ordered Ge0.125Si0.875C (space group R3m) was studied in r2SCAN, where its density equals 3.56 g/cc and its cohesive energy Ec equals 6.23 eV per atom.
Ba2Sc2B4O11 (space group P21/c) was studied in r2SCAN, where its density equals 4.15 g/cc, its signed distance to the hull of all other phases (positive above) equals 27 meV atom⁻¹ and its cohesive energy Ec equals 6.72 eV per atom.
Within r2SCAN, TaHf13As14 (space group P63) is found to have a density of 10.73 g/cc, a signed distance to the hull of all other phases (positive above) of 27 meV atom⁻¹, a cohesive energy Ec of 5.76 eV per atom and a DOS(EF) of 0.31 per eV per atom.
Within r2SCAN, Al12Zn11Au8Pd16Zr (space group P-3m1) is found to have a density of 10.27 g/cc, a signed distance to the hull of all other phases (positive above) of 52 meV atom⁻¹, a cohesive energy Ec of 3.90 eV per atom and a DOS(EF) of 0.31 per eV per atom.
Within r2SCAN, Bi18Zr27CsN18 (space group P3m1) is found to have a density of 7.44 g/cc, a signed distance to the hull of all other phases (positive above) of 78 meV atom⁻¹, a cohesive energy Ec of 5.58 eV per atom and a DOS(EF) of 0.35 per eV per atom.
Be2Se3 (space group Pnma) (no spin) was studied in r2SCAN+rVV10, where its density equals 4.36 g/cc and its cohesive energy Ec equals 3.81 eV per atom.
Within r2SCAN, Nb2ZrC3 (space group Immm) is found to have a density of 7.35 g/cc, a signed distance to the hull of all other phases (positive above) of 16 meV atom⁻¹, a cohesive energy Ec of 7.67 eV per atom and a DOS(EF) of 0.31 per eV per atom.
Within r2SCAN+rVV10, Sn4Se9 (space group P-3m1) is found to have a density of 5.83 g/cc, a signed distance to the hull of all other phases (positive above) of 140 meV atom⁻¹, a cohesive energy Ec of 3.21 eV per atom and a DOS(EF) of 0.28 per eV per atom.
Within r2SCAN+rVV10, AlHgCuTe3 (space group C222) is found to have a density of 6.35 g/cc, a signed distance to the hull of all other phases (positive above) of 10 meV atom⁻¹ and a cohesive energy Ec of 3.00 eV per atom.
SnGe2Si (space group I-42d) was studied in PBEsol, where its density equals 4.95 g/cc and its signed distance to the hull of all other phases (positive above) equals 42 meV atom⁻¹.
Within r2SCAN, Ta3HfIn3Ba5O18 (space group P2/m) is found to have a density of 7.94 g/cc, a signed distance to the hull of all other phases (positive above) of 31 meV atom⁻¹ and a cohesive energy Ec of 6.29 eV per atom.
Within r2SCAN+U, Mo8PdCo7Sr16O48 (space group P1) is found to have a density of 5.77 g/cc and a signed distance to the hull of all other phases (positive above) of 30 meV atom⁻¹.